hydroxylated α-cristobalite SiO2(101) (single silanols, 4.9 OH/nm²), loss peak (mostly the rock of CH3 bonded to N) in the infrared difference spectrum (after less before, reacting groups only, field normal to the surface, 20 cm-1 line width) of the step O-Hf(C5H5)(NMe2)2* → O-HfH(C5H5)(NMe2)* + MeN=CH2 (earlier: HfCp(NMe2)3 binds at O-H and loses NMe2 as HNMe2), cell covering 1.6 square nanometres | r2SCAN+rVV10 (remark: not checked against measurements; the product may have lower forms) | IR intensity loss per cell (equivalent single line of the same peak height) 22 km/mol
AlN(10-10) with NH2 and H coadsorbed one per site on all first-layer Al and N atoms respectively, loss peak (mostly the antisymmetric N-H stretch of weakly hydrogen-bonded NH2 bonded to Al) in the infrared difference spectrum (after less before, reacting groups only, field normal to the surface, 20 cm-1 line width) of the step N-H* + HfCl4 → N-HfCl3* + HCl, cell covering 0.9 square nanometres | r2SCAN+rVV10 (remark: not checked against measurements; noisy force constants; the product may have lower forms) | IR intensity loss per cell (equivalent single line of the same peak height) 1.2 km/mol
hydrogen-terminated Ge(111) surface, loss peak (mostly the Ge-H stretch of GeH bonded to three Ge) in the infrared difference spectrum (after less before, reacting groups only, field normal to the surface, 20 cm-1 line width) of the step GeH3(g) + H* → GeH4(g) (at a surface Ge atom), cell covering 1.2 square nanometres | r2SCAN+rVV10 (remark: not checked against measurements; this method's intensities are noisy on Si and Ge, and weak ones by twofold or more; the product may have lower forms) | IR intensity loss per cell (equivalent single line of the same peak height) 27 km/mol
NH2/NH-terminated β-Si3N4(0001) (6.0 NH2 nm⁻², 6.0 NH nm⁻²), loss peak (mostly the N-H stretch of weakly hydrogen-bonded NH bonded to two Si) in the infrared difference spectrum (after less before, reacting groups only, field normal to the surface, 20 cm-1 line width) of the step N-H* + SiH2I2 → N-SiH2I* + HI, cell covering 1.5 square nanometres | r2SCAN+rVV10 (remark: not checked against measurements; the product may have lower forms) | IR intensity loss per cell (equivalent single line of the same peak height) 22 km/mol
Si(110) surface with all other sites capped by H, loss peak (mostly the Si-H stretch of SiH bonded to three Si) in the infrared difference spectrum (after less before, reacting groups only, field normal to the surface, 20 cm-1 line width) of the step Si2H6(g) → SiH3* + SiH3* (at two bonded surface atoms (bare Ge and bare Ge)), cell covering 1.3 square nanometres | r2SCAN+rVV10 (remark: not checked against measurements; this method's intensities are noisy on Si and Ge, and weak ones by twofold or more; the product may have lower forms) | IR intensity loss per cell (equivalent single line of the same peak height) 19 km/mol
hydroxylated (-111) surface of monoclinic HfO2 with 2.3 terminal OH/nm² and 2.3 bridging OH/nm², loss peak (mostly the O-H stretch of OH bonded to Hf) in the infrared difference spectrum (after less before, reacting groups only, field normal to the surface, 20 cm-1 line width) of the step O-H* + MoO2Cl2 → O-MoO2Cl* + HCl, cell covering 1.3 square nanometres | r2SCAN+rVV10 (remark: not checked against measurements; the product may have lower forms) | IR intensity loss per cell (equivalent single line of the same peak height) 13 km/mol